First-principles data

Task: estimate the r2SCAN meta-GGA result for orthorhombic Mg2TiPd3 in Cmmm, No. 65.
Answer: imaginary part of the interband dielectric function at 0.5 eV 62, imaginary part of the interband dielectric function at 0.75 eV 39, imaginary part of the interband dielectric function at 1 eV 28, imaginary part of the interband dielectric function at 1.25 eV 20, imaginary part of the interband dielectric function at 1.5 eV 20 and imaginary part of the interband dielectric function at 2 eV 17

Task: estimate the HSE06 hybrid DFT result for RaPtAsO6 in P312.
Answer: calculated band gap 0.95 eV